Simulation summary

With HSE06 hybrid DFT, we obtain for IrCoAl2 in P4/mmm (+2% biaxial strain in the (001) plane) a total magnetic moment per atom of 0.13 μ_B/atom.
Calculations on FePt2Ni in P4/mmm (+1.5% biaxial strain in the (001) plane) with r²SCAN+SOC yield a total magnetic moment per atom of 1.28 μ_B/atom.
Calculations on Mn2FeCoNi2 in P3m1 (on the lattice of Mn2FePtNi2) with DFT (PBEsol) yield a total magnetic moment per atom of 2.08 μ_B/atom.
Calculations on Mn2Cl2BrI in Cm (spins 120° spiral) with DFT (PBEsol) yield a total magnetic moment per atom of 0.00 μ_B/atom.